Crystal, Symmetry, System, Theory, Remark, Result
AgIn3P2Se2, P-4m2, -, MACE-MPA-0 (machine-learned potential), -, V/N 28 Å³/atom
Pd6Ge2S, P-62m, -, HSE06, doubtful: it includes the strain energy of another functional's geometry, formation energy per atom -0.5 eV/atom
In2CuGa3O6, C2/m, -3% (001) biaxial strain, MACE-MPA-0 (machine-learned potential), without LO-TO splitting, highest-frequency Γ mode without LO–TO splitting 624 1/cm
CaMg5Bi4, P-3m1, -, r2SCAN, -, conduction-band effective mass 0.25 mₑ
VNi6Sn, P4/mmm, -, HSE06, -, computed band-gap energy 0.0 eV
Ca2MgS3, P-3m1, -, r2SCAN, -, V/N 21 Å³/atom
HfCrSi2C4, P3m1, using the HfMoSi2C4 cell parameters, r2SCAN, -, total magnetic moment per atom 0.2 μB/atom
Nb3W2Mo, P2/m, +1.5% uniaxial strain along [001], TM, -, electronic density of states near the Fermi level (within about 0.2 eV) 0.666 states/eV per atom